Calculated properties

At the PBE level, trigonal FeMnNa$_{2}$H$_{6}$ in P$\bar{3}$m1 shows a V/N of 11.3 Å³ per atom.
At the PBEsol+DMFT at 600 K, paramagnetic level, dinickel orthosilicate spinel (double counting: following, kelvin: 600) shows a paramagnetic bandgap E$_{g}$ calculated with DMFT of 5.9 eV, a largest long-time local moment (z component, paramagnetic DMFT) of 1.9 μB and a largest equal-time local moment ⟨m_z²⟩^(1/2) from dynamical mean-field theory (DMFT) of 1.91 μB.
According to r2SCAN+rVV10, tetragonal AcTeF in P4/nmm has a formation energy of -3.12 eV per atom.
At the r2SCAN level, orthorhombic MnThB$_{4}$ in Cmmm shows a formation energy of -0.55 eV per atom.
At the r2SCAN+rVV10 level, triclinic Mo$_{2}$LiO$_{4}$ in P$\bar{1}$ shows a theoretical band gap of 0.40 eV.
According to r2SCAN, tetragonal TaMgBiO$_{6}$ in P$\bar{4}$2$_{1}$m has a net magnetization of 0.00 Bohr magnetons per atom.
At the HSE06+D3 level, cubic Hg$_{2}$Na$_{2}$Te$_{3}$ in I2$_{1}$3 shows a formation energy of -0.41 eV per atom.
At the r2SCAN level, monoclinic Ga$_{2}$Se$_{2}$S in Cc shows a formation energy of -0.73 eV per atom.
At the HSE06 level, PdSi2Se5 in Cm shows a theoretical direct band gap of 2.34 eV.
At the a study of an altermagnet's splitting in HSE06 (with r2SCAN's k-mesh correction) level, orthorhombic MnAgNaTe$_{2}$ in Fdd2 (remark: from a coarse k-mesh) shows an average altermagnetic spin splitting (HSE06) of 0.070 eV.
According to r2SCAN, monoclinic Zn$_{3}$Co$_{12}$Fe$_{2}$La$_{2}$ in Cm has a formation energy of -0.04 eV per atom.
At the HSE06 level, orthorhombic ScCdCsTe$_{3}$ in Cmcm shows a theoretical band gap of 1.85 eV.
At the HSE06+D3 level, tetragonal MoNbSr$_{2}$O$_{6}$ in I4/m shows a formation energy of -2.81 eV per atom.
According to r2SCAN, tetragonal Sn$_{2}$CsCl$_{5}$ in I4/mcm has a formation energy of -1.48 eV per atom.
According to r2SCAN, hexagonal Ni$_{2}$SrGe in P6$_{3}$/mmc has a theoretical density of 6.06 g/cc, a ΔE vs. competing phases of 0 meV atom⁻¹, an atomization energy per atom of 4.16 eV per atom and an electronic DOS g(E$_{F}$) of 0.55 per eV per atom.
At the vdW-DF-cx level, triclinic SnRhTlBr$_{6}$ in P1 shows a formation energy of -0.63 eV per atom.
At the r2SCAN level, cubic Co$_{7}$Mg in Fm$\bar{3}$m shows a largest site-resolved magnetic moment of 1.96 μB, a μ_0M_s of 1.52 T, an absolute value of the spin polarization at E$_{F}$ of 66 % and a magnetic energy difference ΔE = E$_{other}$ − E$_{FM}$ (lowest-energy other order) of 140 meV per magnetic atom.
According to PBE, hexagonal Be$_{4}$Co$_{3}$B$_{3}$ in P6$_{3}$mc has a V/N of 8.0 Å³ per atom.
At the r2SCAN level, monoclinic ReCa$_{2}$NaH$_{6}$ in P2$_{1}$/c shows a mass loss as H$_{2}$ in the first decomposition step of 0.34 %.
At the PBE level, monoclinic FeCoCa$_{2}$O$_{6}$ in P2$_{1}$/c shows a theoretical density of 4.63 g/cc, an atomization energy per atom of 5.11 eV per atom and an electronic DOS g(E$_{F}$) of 0.70 per eV per atom.
According to r2SCAN+U, rhombohedral Mn$_{3}$CoLi$_{2}$O$_{8}$ in R$\bar{3}$m has a largest site-resolved magnetic moment of 2.66 μB, a μ_0M_s of 0.50 T and a magnetic energy difference ΔE = E$_{other}$ − E$_{FM}$ (lowest-energy other order) of -22 meV per magnetic atom.
According to HSE06, cubic MnPbCs$_{2}$Cl$_{6}$ in Fm$\bar{3}$m has a redshift of the HSE06 gap E$_{g}$ upon FM alignment of the moments of 0.55 eV and a FM-state bandgap (HSE06) of 3.49 eV.
According to HSE06, monoclinic Cs$_{4}$BSe$_{2}$I$_{3}$ in P2/m has a theoretical direct band gap of 4.17 eV.
At the r2SCAN level, cubic BiBa$_{3}$N in Pm$\bar{3}$m shows a theoretical density of 6.18 g/cc, a ΔE vs. competing phases of 62 meV atom⁻¹ and an atomization energy per atom of 3.62 eV per atom.